r²SCAN-D4//ωB97X-D3(BJ) gives the unimolecular decomposition of NbOCl(g) to NbCl(g) and O(g) (remark: not checked against measurements) an energy required to break the bond at T = 0 K of 7.54 eV. PBE0-D3(BJ) predicts that the gas-phase reaction SiH3N(C(CH3)(NCH(CH3)2))(CH(CH3)2) → SiH3N(C(CH3)(NCH(CH3)2))(CHCH3) + CH3 (remark: not checked against measurements) has a molar reaction enthalpy at 298 K of 299.3 kJ mol⁻¹ and a ΔrS(298 K, 1 bar) of 179 J/(mol K). HSE06 on r²SCAN geometries predicts that a Zn atom (bonded to 5 O; 3.26 Å from the defect) at interstitial H (charge -1; as H on metal; nearest metals Zn at 1.6 Å, Zn at 1.8 Å, Ga at 2.8 Å, Ga at 2.9 Å and Ga at 3.1 Å) in a-Ga-Zn-O (cation ratio Ga:Zn = 1:2) (remark: such values missed their lab check; a learned potential made the glass; usually not the lowest form at this charge) has a ⁶⁷Zn quadrupolar coupling constant C_Q of 16.9 MHz. transition-state theory on RPBE//r²SCAN+rVV10 predicts that the etch step *Hf + *OH + HF(g) + HF(g) → *Hf-F + HF(g) + H2O(g) (HF turning OH into H2O, with a second HF as the proton's relay) on hydroxylated monoclinic-phase HfO2(-111) with a terminal OH density of 2.3 nm⁻², a bridging OH density of 2.3 nm⁻² and 2.3 H2O per nm² (cell area 1.31 nm²) (remark: not checked against measurements; a barrierless path may exist; a higher saddle may lie on the way; a lower path may exist; the products lie above the transition state; the saddle covers only a later part of the step) has a log10 of the rate constant in reciprocal seconds for surmounting the barrier from the start of the path, at 25 °C of 11.6. HSE06 gives O in an interstitial position in silicon carbodiimide nitride (Si2CN4) [Aea2] (remark: a lower state may be missing; the host's gap may be too narrow; this method missed its lab check) a (0/2-) level relative to the valence band maximum of 2.89 eV and a (0/2-) level's depth below the conduction band minimum of 2.93 eV. PBE0-D3(BJ) gives the gas-phase reaction Mo(Me-amd)3 → Mo(Me-amd)2 + Me-amd (Me-amd: N,N'-dimethylacetamidinato) a Mo-N internuclear distance to the outgoing ligand in the undissociated reactant of 2.158 Å, a total Wiberg-Mayer bond index to the leaving ligand of 0.92, a sum of Bader atomic charges over the leaving ligand in the reactant of -0.62 e and a vertical electronic dissociation energy (unrelaxed fragments) of 488 kJ mol⁻¹. HSE06-D3(BJ)//r²SCAN+rVV10 predicts that the etch step (*O)SiF3 + PF3(g) → *OPF2 + SiF4(g) (PF3 breaking the last Si-O back bond; once the site has reacted with 2 HF) on amorphous SiO2 with 4.1 OH per nm² (at the Si that starts bonded to F at 1.56, F at 1.57, F at 1.57 and O at 1.60 Å, whose 1.60 Å bond breaks, 1.45 nm² cell) (remark: r2SCAN+rVV10 missed its lab check on barriers; a higher saddle may lie on the way; one patch of a glass that a learned potential made; one site of one small amorphous model; the surface is metastable, as it has a lower form) has an Ea (from the adsorbed state) of 1.88 eV, a transition-state energy relative to the separated reactants of 1.55 eV, an E(TS) − E(adsorbed products) of 1.41 eV and an overall reaction barrier, taken as the greatest climb from any state to a later one on the energy profile including desorption of 1.88 eV. RPBE//rev-vdW-DF2 predicts that CH3C(CH2)(CH3)N* on Si-terminated tetragonal MoSi2(112) with N* preadsorbed at 7.3 nm⁻² (A = 1.24 nm²) (remark: the same calculation in rev-vdW-DF2 missed its lab check on clean surfaces; the surface itself rearranges; the layer rearranges into a higher form than its reference, and a lower one may exist; the layer has a lower arrangement that the search missed; may include a further rebuilding of the surface) has a ΔE_form with CH4, NH3 and H2 gases as the energy reference of 3.82 eV and a ΔΔE_ads vs. clean surface (positive = weaker binding) of 0.15 eV. scalar-relativistic Hartree-Fock gives a single gas-phase pair of neutral Li and Pt atoms (lowest-energy electronic solution found, vs. two non-interacting atoms) (remark: not checked against measurements; lacks spin-orbit coupling, which matters here) an interaction potential at an internuclear distance of 0.7 Å of 125.9 eV, an interaction potential at an internuclear distance of 0.8 Å of 76.24 eV, an interaction potential at an internuclear distance of 0.9 Å of 46.79 eV, an interaction potential at an internuclear distance of 1 Å of 29.06 eV, an interaction potential at an internuclear distance of 1.1 Å of 18.31 eV and an interaction potential at an internuclear distance of 1.2 Å of 11.75 eV. RPBE//rev-vdW-DF2 predicts that CH3N(CH)CH3* ⟶ CH3N(CH)CH2* + H* at the Ni-terminated (100) facet of δ-phase Ni2Si (lattice constants b < a < c) (remark: not checked against measurements) has a reaction energy E_rxn, non-interacting separate adsorbates of 0.37 eV. ωB97M-V//ωB97X-D3(BJ) gives gaseous SeH(OMe) (name: hydrido(methoxo)selenium) (remark: not checked against measurements) a vertical ionisation energy (VIE) of 9.22 eV, an adiabatic ionization potential of 8.68 eV and an electron affinity (adiabatic) of 0.54 eV. r²SCAN gives an In atom (bonded to 6 O; to 5 O without the defect; 3.51 Å from the defect) at interstitial H (charge -1; as a hydroxyl; nearest metals Zn at 2.2 Å, Zn at 2.3 Å, In at 2.5 Å, In at 2.6 Å and In at 2.7 Å) in melt-quenched amorphous InGaZnO4 (quench rate 270 K/ps) (remark: not checked against measurements; a learned potential made the glass; metals trap two of the electrons, and in HSE06 such forms are almost never as stable as charge +1; includes a lasting rearrangement of the glass; without the cell's charged background, about 0.2 eV higher per unit of positive charge; with the core hole its sign may differ) a ΔEB(In 1s, initial state) with respect to the pristine-film In average of 0.06 eV and an initial-state chemical shift of the In 1s XPS binding energy from the same atom's defect-free value of -0.23 eV. r²SCAN+rVV10 on r²SCAN geometries gives an added Al atom in borophosphosilicate glass, 3 B + 2 P per 14 Si (charge 0 e, most stable site in each amorphous cell, cell-averaged) (remark: not checked against measurements; the glass is a bond-switching model) a solution energy with respect to elemental bulk Al of -1.36 eV and a solution energy relative to a free Al atom of -5.09 eV. RPBE gives an Al vacancy in Ni2Al3 [P-3m1] (remark: the same calculation in r2SCAN missed its lab check on diffusion in compounds) an effective defect formation energy in the stoichiometric compound at 300 °C of 2.59 eV. r²SCAN ΔSCF on r²SCAN+rVV10 geometries predicts that a surface Al atom (bonded to H and 3 O; 0.6 Å above the adsorbate-free surface's top heavy atom) beside reacted AlHMe2 (split into CH3Al (on O), H (on Al) and CH3 (on Al)) on clean α-Al2O3(0001) slab (surface concentration Γ = 0.73 nm⁻²) (remark: its lab check passed, but had no case like this; its calibration, in a metal, may not carry over; other products may be lower) has an EB(Al 2p3/2) (adsorbate-free surface E_vac = 0, calibrated to one experimental line) of 77.82 eV. LDA gives tetragonal P42/nmc Hf0.5Zr0.5O2 with La and Ta substituting 6.25% and 6.25% of the cations, respectively (fully relaxed, single Hf14Zr14La2Ta2O64 SQS) (remark: the same calculation in r2SCAN+rVV10 missed its lab check) a total energy relative to the ferroelectric orthorhombic phase (Pca21) of 13.9 meV per formula unit.